DFT results

[PBEsol] CdHg2S2Se in Cmc21, No. 36: energy of formation = -0.33 eV per atom
[r2SCAN] Cd4ZnSTe4 in Imm2: hole mass (harmonic mean over directions) = 0.249 m_e
[HSE06] Ta6W5Mo in Immm, No. 71, (0 1 0) slab, t_film = 13.6 Å (remark: doubtful: it includes the strain energy of another functional's geometry): surface energy = 3.16 J/m²
[r2SCAN] Mg4Zn3CdTe8 in C2, No. 5: hole mass (harmonic mean over directions) = 0.344 m_e, energy of mixing from MgZnTe2 and MgCdTe2 in the I-42d structure = 3.404 meV/atom